Simulation summary

ωB97X-D3(BJ) predicts that the ligand redistribution ScBr3(g) + SiCl4(g) → ScBr2Cl(g) + SiBrCl3(g) has a length of the first reactant's scandium–bromine bond undergoing reaction of 2.41 angstrom, a first-reactant Mayer bond order for the Sc–Br bond that undergoes reaction of 1.12, a q_Hirshfeld(Sc) in the first reactant of 0.59 e, a Si–Cl bond length (reacting bond, second reactant) of 2.02 angstrom, a Mayer bond order (MBO) of the reactive Si–Cl bond in the second reactant of 1.25 and a Hirshfeld atomic charge q(Si) in the second reactant of 0.34 e.